Formula; Space group; System; Method; ΔE_RPBE vs. competing-phase mixture [meV/atom]
Li3N6O10Y13; P4/mmm; compare: mixture; RPBE against the same mixture relaxed again; 69
Be2Zr; P6/mmm; compare: mixture; RPBE against the same mixture relaxed again; 18
HfMo3O8; P63mc; compare: mixture; RPBE against the same mixture relaxed again; 64
InAlO3; Pnma; compare: mixture; RPBE against the same mixture relaxed again; 76
CaN2Nb; R-3m; compare: mixture; RPBE against the same mixture relaxed again; 73